Si15Cl [R-3m], near configuration | B3PW91 | calculated maximum gap around the Fermi energy: 0.569 eV | calculated gap between the highest occupied and lowest unoccupied levels: 0.569 eV
Sr2RuH6 (110) surface [Fm-3m], film 10.6 angstroms in thickness | HISS+SOC | EA: 1.66 eV
MgIrP [P21/c], (010) surface, 5.2 Å film | r²SCAN | work function: 4.53 eV
Ag2AlGaSSe3 [P1] | HSEsol (remark: doubtful: it includes the strain energy of another functional's geometry) | ΔH_mix relative to Ag2Al2SSe3 (C2) and Ag2Ga2SSe3 (C2): 0.946 meV atom⁻¹
La5RuSe4 (100) surface [I4/m], film 9.5 angstroms in thickness | r²SCAN | nearest-neighbor distance averaged over all atoms: 2.814 Å | film thickness (nucleus to nucleus): 8.715 Å | minimum distance between any two atoms: 2.350 Å
NaAlP2S6 [Fdd2], neutral aluminum-on-sodium antisite, 40-atom supercell, referenced to the pure elements | r²SCAN | formation energy E_f: 3.50 eV
Fr4Na3LiTe4 [I-42m] | r²SCAN | electron band mass: 0.22 m₀
L12-ordered CoPt3, titanium incorporated on the cobalt sublattice, 1 out of 8 | MACE-MPA-0 (machine-learned potential) | substitution energy: -3.19 eV
TlHgInBr6 [P312] | GGA-PBEsol | C33: 15.93 GPa | C44: 7.09 GPa | maximum phonon frequency at Γ (simulation cell): 172.7 cm⁻¹ | ν_VRH: 0.370 | longitudinal wave speed cL in a polycrystal: 2.127 km s⁻¹ | polycrystalline shear wave velocity: 0.966 km s⁻¹
LaTa2N4 [Cmcm], Y substituting for La, 1 in 6 | MACE-MPA-0 (machine-learned potential) | substitution energy: -0.25 eV
In6GaBi2 (110) surface [C2/m], film 9.3 angstroms in thickness | HISS | work function: 4.02 eV
Ta6NiGe2 [P-62m] | GGA-PBEsol | volume per atom: 16.2 Å3/atom
MgTiRhPt [P-42m] | HSE | volume per atom: 15.0 Å3/atom
MnGaGe (001) surface [I4/mmm], film 11.5 angstroms in thickness | HSE12s | net magnetic moment μ: 1.36 μ_B/atom
Cr2In4Se7S [Cm] | GGA-PBEsol | net magnetic moment μ: 0.47 μ_B/atom
Mn4Co8PbSb3 [Pm-3m] | GGA-PBEsol | net magnetic moment μ: 1.44 μ_B/atom
K3Cd3OCl8 [P1], far configuration | HSE (remark: doubtful: it includes the strain energy of another functional's geometry) | E(pair) − E(isolated defects): 0.221 eV
PtCu4, (001)-oriented slab, ca. 7 Å thick, outermost copper exchanged for iron | HSE | work function: 4.63 eV
LiScTi2O6 [R3], neutral lithium vacancy, 40 atoms/cell | r2SCAN+D3(BJ) | total magnetic moment per cell: 1 μB | highest spin moment of any atom: 0.150 μB
Ta2RuN3 [P-62m], (10-10) surface, 13.3 Å film | r²SCAN | work function: 4.75 eV
FeNbF6 [Fm-3m] | MS-B86bl | mean density of states in a window of roughly ±0.4 eV centred on EF: 0.574 states/eV per atom | spin polarization near the Fermi level: -100 % | highest spin moment of any atom: 3.762 μB
Nb4Pd3PtGe4 [Pm] | GGA-PBEsol | longitudinal wave speed cL in a polycrystal: 5.327 km s⁻¹ | polycrystalline shear wave velocity: 2.595 km s⁻¹ | ΘD (elastic): 347.4 K
CaAuZn2, (010) film, about 10 Å thick (on the ordered crystal's own axes), with Li for the outermost Ca | BEEF-vdW (remark: doubtful) | mean density of states in a window of roughly ±0.2 eV centred on EF: 0.389 states/eV per atom
CsLiTlBi [R3m], neutral Li vacancy, 32-atom cell, from the pure elements | r²SCAN | formation energy E_f: 1.20 eV